Calculations on rock-salt EuS with r²SCAN yield a formation energy of -2.46 eV/atom. As measured, it has a formation enthalpy of -443.5 kJ/mol. With r²SCAN, we obtain for hexagonal KBC₇ (space group P6̄m2) a formation energy of -0.13 eV/atom. Calculations on La3Y2Si3 (space group P63/mcm) with r²SCAN yield a formation energy of -0.68 eV/atom. Calculations on tetragonal InCsH₄ (space group I4₁/amd) with r2SCAN+rVV10 yield a formation energy of -0.15 eV/atom. Calculations on 2H-NbSe₂ with r2SCAN+D4 yield a formation energy of -1.01 eV/atom. Calculations on hexagonal SnAgSm₃S₇ (space group P6₃) with r²SCAN yield a formation energy of -1.64 eV/atom. Calculations on monoclinic Li₅Sb₄ (space group C2/m) with r2SCAN+rVV10 yield a formation energy of -0.45 eV/atom. Calculations on trigonal Y₂SiCl₂ (space group P3̄m1) with r2SCAN+rVV10 yield a formation energy of -1.87 eV/atom. With r2SCAN+D4, we obtain for Ge2SeI2 (space group R-3m) a formation energy of -0.23 eV/atom. Calculations on tetragonal RuYSbO (space group P4/nmm) with r²SCAN yield a formation energy of -1.81 eV/atom. Calculations on orthorhombic AuAgTe (space group Cmcm) with HSE yield a formation energy of -0.13 eV/atom. With r²SCAN, we obtain for Ni2P3S (space group P21) a formation energy of -0.41 eV/atom. Calculations on tetragonal TaLiH₄ (space group I4₁/amd) with r²SCAN yield a formation energy of -0.27 eV/atom. Calculations on tetragonal PtTi₂H₂ (space group I4/mmm) with r²SCAN yield a formation energy of -0.69 eV/atom. With r²SCAN, we obtain for orthorhombic CoTiAs (space group Pnma) a formation energy of -0.76 eV/atom. With r²SCAN, we obtain for η2-AlCu (space group C2/m) a formation energy of -0.20 eV/atom. Experiment gives it a formation enthalpy of -9.8 kcal/mol (298 K). Calculations on cubic KSbTe₂ (space group Fd3̄m) with r2SCAN+rVV10 yield a formation energy of -0.58 eV/atom. Calculations on SbS2 (space group C2/m) with r2SCAN+rVV10 yield a formation energy of -0.23 eV/atom. Calculations on LaCo2H6 (space group Cmmm) with r²SCAN yield a formation energy of -0.36 eV/atom. With GGA-PBEsol, we obtain for monoclinic TeO₂ (space group C2/c) a formation energy of -1.06 eV/atom. Experimentally, TeO2 (P41212) has a formation enthalpy of -77.3 kcal/mol (298 K). With r2SCAN+rVV10, we obtain for monoclinic CuNaCO₃ (space group P2₁/m) a formation energy of -1.46 eV/atom. Calculations on monoclinic HfK₂Se₃ (space group C2/c) with r2SCAN+rVV10 yield a formation energy of -1.55 eV/atom. Calculations on MgAuIn4 (space group P4/nbm) with r²SCAN yield a formation energy of -0.17 eV/atom. With r²SCAN, we obtain for tetragonal OsTa₂ (space group I4/mmm) a formation energy of -0.35 eV/atom.